At the r2SCAN+U level, Mn5CrO8 (C2/m, #12) (remark: the magnetic order is undecided) shows a largest atomic moment of 4.00 μB, a magnetisation of 0.00 T and a lead of parallel spins over the best other order of -31 meV per magnetic atom.

According to r2SCAN+U, Na2VO3 (Pnma) has a volume of 12.1 Å³/atom.

According to r2SCAN+U+rVV10, CuC2H3PO3·H2O (P21/c) has a density of 2.39 g/cm³ and an energy above competing phases of 179 meV/atom.

According to r2SCAN+rVV10, BaZnOSe (P63mc, #186) has a density of 5.46 g/cm³, an energy above competing phases of 38 meV/atom and a cohesive energy of 4.36 eV/atom.

At the DFT-r2SCAN level, TiCoP (Pnma, #62) shows a volume of 12.0 Å³/atom.

According to DFT-r2SCAN, Sr3CdS4 (Pmmm) has a bulk modulus of 57 GPa.

At the DFT-r2SCAN level, Ag2PO3F (C2/c, #15) shows a formation energy of -1.59 eV/atom.

According to DFT-r2SCAN, CdBeSi2N4 (I-4, #82) has a calculated band gap of 3.54 eV.